We ran DFT-HSE06 on Ba on Hf's site next to S on O's site in monoclinic HfO2 in P21/c and found that its metastable transition level above valence band (+3/+2) is 1.03 eV, its metastable transition level below conduction band (+3/+2) is 4.66 eV, its metastable transition level above valence band (+2/+1) is 3.16 eV, its metastable transition level below conduction band (+2/+1) is 2.53 eV, its metastable transition level above valence band (+1/0) is 1.46 eV and its metastable transition level below conduction band (+1/0) is 4.22 eV.